Simulation summary

Compound  System  Method  Remark  Result
surface reaction W(CH3)6* → W(CH2)(CH3)5* + H* on silicon-terminated tetragonal WSi2(112) precovered with 4.8 CH3/nm²  lateral cell area: 1.24 nm²  harmonic transition-state theory on r2SCAN+rVV10//rev-vdW-DF2  the same calculation in rev-vdW-DF2 missed its lab check on clean surfaces' barriers; a lower path, on which other bonds change too, may exist; may be too fast, as any rise to the separated fragments isn't counted  log10 of the forward rate coefficient in s⁻¹ at 200 °C -10.5; log10 of the forward rate coefficient in s⁻¹ at 300 °C -6.4; log10 of the forward rate coefficient in s⁻¹ at 400 °C -3.5; log10 of the unblocked reaction probability per gas-surface encounter at 300 °C (no blocking by the layer) -20.1
reaction H2O* + O* → 2 OH* on Ni-terminated δ-Ni2Si(100) (axes b < a < c) precovered with 15.3 Si per nm²  lateral cell area: 1.05 nm²  harmonic transition-state theory on optB88-vdW//rev-vdW-DF2  the same calculation in rev-vdW-DF2 missed its lab check on clean surfaces' barriers  log₁₀(k_−1/s⁻¹), reverse step, per site with θ = 1 for each reacting adsorbate, T = 300 °C 9.9
amorphous Si2N2O with surface densities of 1.7 NH2, 3.4 OH and 3.4 NH per nm²  O atom (bonded to Si of the surface) of reacted O2 (split into O (on N) and O (on Si)), θ = 0.85 nm⁻²  r2SCAN on r2SCAN+rVV10 geometries  one small patch, and a learned potential made the glass; the surface is metastable, as it has a lower form; other products may be lower  Bader effective charge of oxygen in the ground state -1.01 e
(110) CuCl  reaction Cu* + Cl* + HCOOH(g) → Cu(HCOO)* + HCl(g) at a top Cu atom (originally bonded to 3 Cl), A = 1.60 nm² per surface cell  RPBE//r2SCAN+rVV10  not checked against measurements; the whole slab distorted, so it may not be the real surface  ligand-uptake reaction energy 1.02 eV